Computed values

Task: estimate the CCSD(T)//ωB97X-D3(BJ) result for the electron-attachment-induced cleavage of vapor-phase VI3 into neutral VI2 and the atomic iodine anion (remark: not checked against measurements; some of this molecule's thresholds have a large triples correction).
Answer: thermochemical onset at 0 K -0.83 eV

Q: What does ωB97M-V//ωB97X-D3(BJ) give for the gas-phase dissociative electron attachment e⁻ + HfPhCl3 → HfCl3 + Ph⁻ (remark: not checked against measurements)?
A: The thermochemical onset at 0 K is 2.73 eV.

Q: What does ωB97M-V//ωB97X-D3(BJ) give for the reaction HfCl3Br(g) + e⁻ → HfCl2Br⁺(g) + Cl⁻(g) + e⁻ (remark: not checked against measurements)?
A: The thermochemical onset at 0 K is 9.35 eV.

Q: What does B2GP-PLYP-D3(BJ)//ωB97X-D3(BJ) give for the gas-phase dissociative ionization e⁻ + SiF3(StBu) → SiF2(StBu) + F⁺ + 2 e⁻ (remark: not checked against measurements)?
A: The thermochemical onset at 0 K is 24.17 eV.

Q: What does CCSD(T)//ωB97X-D3(BJ) give for the gas-phase dissociative ionization e⁻ + SiMe2(nPr) → SiMe(nPr) + CH3⁺ + 2 e⁻ (remark: not checked against measurements)?
A: The thermochemical onset at 0 K is 12.44 eV.

Q: What does PBE0-D3(BJ)//ωB97X-D3(BJ) give for gas-phase dissociative attachment (e + FSO3H → OH⁻ + SO2F) (parent molecule: fluorosulfonic acid) (remark: not checked against measurements)?
A: The thermochemical onset at 0 K is 2.20 eV.

Task: estimate the B2GP-PLYP-D3(BJ)//ωB97X-D3(BJ) result for the gas-phase dissociative ionization e⁻ + Ru(CO)3(NCMe) → Ru(CO)3 + MeCN⁺ + 2 e⁻ (NCMe: acetonitrile) (remark: not checked against measurements).
Answer: thermochemical onset at 0 K 13.64 eV

Q: What does r²SCAN-D4//ωB97X-D3(BJ) give for the gas-phase dissociative electron attachment e⁻ + InMe2(OPh) → InMe2⁻ + OPh (remark: not checked against measurements)?
A: The thermochemical onset at 0 K is 1.54 eV.

Task: estimate the r²SCAN-D4//ωB97X-D3(BJ) result for the gas-phase dissociative electron attachment e⁻ + SiF4(py) → SiF4⁻ + pyridine (py: pyridine) (remark: not checked against measurements).
Answer: thermochemical onset at 0 K 0.65 eV

Q: What does B2GP-PLYP-D3(BJ)//ωB97X-D3(BJ) give for the gas-phase dissociative electron attachment e⁻ + ZrF2(OH)2 → ZrF2(OH) + OH⁻ (remark: not checked against measurements)?
A: The thermochemical onset at 0 K is 3.77 eV.

Task: estimate the PBE0-D3(BJ)//ωB97X-D3(BJ) result for the Se(SiH3)⁻ + SiH3⁺ ion-pair channel of gas-phase Se(SiH3)2 under electron impact (remark: not checked against measurements).
Answer: thermochemical onset at 0 K 8.83 eV

Q: What does PBE0-D3(BJ)//ωB97X-D3(BJ) give for dissociative electron capture by gaseous TaF5(NH3) to form atomic fluorine and TaF4(NH3)⁻ (a loose cluster of fragments) (remark: not checked against measurements)?
A: The thermochemical onset at 0 K is 5.19 eV.

Q: What does B2GP-PLYP-D3(BJ)//ωB97X-D3(BJ) give for the reaction Pd(O2CH)(g) + e⁻ → Pd⁻(g) + O2CH(g) (remark: not checked against measurements)?
A: The thermochemical onset at 0 K is 2.58 eV.

Task: estimate the B2GP-PLYP-D3(BJ)//ωB97X-D3(BJ) result for the gas-phase dissociative ionization e⁻ + SnMe2Et → SnMe2 + C2H5⁺ + 2 e⁻ (remark: not checked against measurements).
Answer: thermochemical onset at 0 K 9.51 eV

Q: What does PBE0-D3(BJ)//ωB97X-D3(BJ) give for the gas-phase dissociative electron attachment e⁻ + Mo(EtCp)2H2 → Mo(EtCp)2H + H⁻ (remark: not checked against measurements)?
A: The thermochemical onset at 0 K is 2.11 eV.

Q: What does r²SCAN-D4//ωB97X-D3(BJ) give for dissociative electron attachment to gas-phase SOF4 yielding SOF3⁻ + F (remark: not checked against measurements)?
A: The thermochemical onset at 0 K is -0.52 eV.